C2 Ta1 Ti1 [R-3m] / DFT-PBE / density of electronic states g(E) within roughly 0.2 eV on either side of the Fermi level 0.283 states/eV per atom
Si2 Tc2 Th1 [I4/mmm], under biaxial strain of -0.8% in the (001) plane / r²SCAN+SOC / density of electronic states g(E) within roughly 0.2 eV on either side of the Fermi level 0.902 states/eV per atom / energy relative to the unstrained structure 0.917 meV per atom / average in-plane stress (σxx + σyy)/2 (tensile > 0) -0.810 GPa
Ag1 F6 Pd1 Rb2 [Fm-3m], same cell size and shape as K2PdAgF6 / DFT-PBEsol / density of electronic states g(E) within roughly 0.2 eV on either side of the Fermi level 0.368 states/eV per atom
Heusler FeCo2In [Fm-3m], -1% uniaxial strain along [111] / DFT-PBE (remark: doubtful) / density of electronic states g(E) within roughly 0.2 eV on either side of the Fermi level 0.337 states/eV per atom / electron spin polarization in an energy window around EF 21.35 %
Li1 Mg1 Sn1 [F-43m] / DFT-PBEsol / density of electronic states g(E) within roughly 0.2 eV on either side of the Fermi level 0.432 states/eV per atom / mean carrier speed at the Fermi energy 8.573 10⁵ m/s
Au1 Ga1 S1 Se1 [P-6m2] / optB88-vdW / density of electronic states g(E) within roughly 0.2 eV on either side of the Fermi level 0.361 states/eV per atom
tetragonal perovskite SrRuO3 [I4/mcm], uniaxial strain ε = +2.4% along [110] / vdW-DF-C09 / density of electronic states g(E) within roughly 0.2 eV on either side of the Fermi level 0.770 states/eV per atom / electron spin polarization in an energy window around EF -20.46 % / highest spin moment of any atom 0.495 μB; vs measured: unstrained SrRuO3 (perovskite, Pnma): ordered moment = 1.4 μB (for Ru, neutron diffraction)
Cu1 Ga4 Ru1 [Pmmm] / DFT (LDA) / density of electronic states g(E) within roughly 0.2 eV on either side of the Fermi level 0.351 states/eV per atom